Simulation summary

band alignment in G0W0 (on r²SCAN's bands) predicts that the (110) surface of CaSn4Te5 (space group I4/mmm) (remark: about 0.8 eV less on a face of like energy) has a G0W0 conduction band offset relative to InP for the most stable surface of 0.66 eV.